Simulation summary

Crystal & Space group & System & Functional & Density of states within about 0.4 eV of the Fermi energy [states/eV per atom] \\
\hline
TaNbSi3C5 & P3m1 & neutral Li interstitial, 40-atom cell & HSE06 & 0.229 \\